DFT results

| compound | symmetry | case | theory | remark | result |
|---|---|---|---|---|---|
| 4H-SiC | - | nitrogen–titanium defect pair (N<sub>C</sub>–Ti<sub>Si</sub>), 4H polytype, charge 0, spin 1/2, on the hexagonal site of C and the quasi-cubic site of Si, about Cs symmetry, nucleus: Ti with 3 C at 2.01 to 2.13 Å and 1 N at 2.11 Å, part of the defect and with the most spin | hybrid DFT (HSE06) | transition-metal guests' couplings missed their lab check; much of the isotropic part may be the PAW potential's error; the orbital term is left out, and may be large | ⁴⁷Ti isotropic hyperfine coupling constant 33.9 MHz |
| anatase TiO2 | I41/amd | Ni on Ti's site, charge +2, spin 1, about C2 symmetry, nucleus: Ti with 6 O at 1.87 to 2.37 Å, 2.37 Å from the atom with the most spin, mean of 2 alike | r2SCAN on HSE06 geometries | hardly checked against measurements for such a metal; a lower, rearranged state exists; in a test radical the isotropic part was over 25% off the all-electron value | ⁴⁷Ti isotropic hyperfine coupling constant 0.95 MHz; ⁴⁷Ti anisotropic hyperfine coupling b (A∥ = a + 2b) -0.05 MHz |
| monoclinic HfO<sub>2</sub> | P2<sub>1</sub>/c | fluorine–titanium defect pair (F<sub>O</sub>–Ti<sub>Hf</sub>), charge -1, spin 1, on the O site with 3 Hf at a mean 2.08 Å, about C1 symmetry, nucleus: Ti with 6 O at 2.13 to 2.34 Å and 1 F at 2.22 Å, part of the defect and with the most spin | r2SCAN on HSE06 geometries | transition-metal guests' couplings missed their lab check; much of the isotropic part may be the PAW potential's error; the orbital term is left out, and may be large; in a test radical the isotropic part was over 25% off the all-electron value | ⁴⁷Ti isotropic hyperfine coupling constant 21.5 MHz |
| tetragonal SrTiO3 | I4/mcm | Co on Ti's site, charge -2, spin 3/2, about Ci symmetry, nucleus: Ti with 6 O at 1.82 to 2.05 Å, 3.85 Å from the atom with the most spin, mean of 2 alike | PBEsol on HSE06 geometries | hardly checked against measurements for such a metal; some of the distortion may be the host's own | ⁴⁷Ti isotropic hyperfine coupling constant -1.83 MHz; ⁴⁷Ti anisotropic hyperfine coupling b (A∥ = a + 2b) -0.30 MHz |
| hafnon (HfSiO<sub>4</sub>) | - | titanium–vacancy defect pair (Ti<sub>Hf</sub>–V<sub>O</sub>), charge +1, spin 1/2, about Cs symmetry, nucleus: Ti with 7 O at 2.02 to 2.50 Å, part of the defect and with the most spin | DD-PBE0 on HSE06 geometries | transition-metal guests' couplings missed their lab check; much of the isotropic part may be the PAW potential's error; the orbital term is left out, and may be large | ⁴⁷Ti isotropic hyperfine coupling constant 46.5 MHz |
| MgO | Fm-3m | F on O's site next to Ti on Mg's site, charge 0, spin 3/2, about Cs symmetry, nucleus: Ti with 5 O at 2.22 to 2.23 Å and 1 F at 2.28 Å, part of the defect and with the most spin | PBEsol on HSE06 geometries | transition-metal guests' couplings missed their lab check; much of the isotropic part may be the PAW potential's error; the orbital term is left out, and may be large | ⁴⁷Ti isotropic hyperfine coupling constant 10.2 MHz |
| β-Ga2O3 | C2/m | Ge on Ga's site next to Ti on Ga's site, charge +1, spin 1/2, on the Ga site with 4 O at a mean 1.84 Å and the Ga site with 6 O at a mean 2.00 Å, about C1 symmetry, nucleus: Ti with 6 O at 1.96 to 2.13 Å, part of the defect and with the most spin | DD-PBE0 on HSE06 geometries | transition-metal guests' couplings missed their lab check; much of the isotropic part may be the PAW potential's error; the orbital term is left out, and may be large | ⁴⁷Ti isotropic hyperfine coupling constant 43.2 MHz |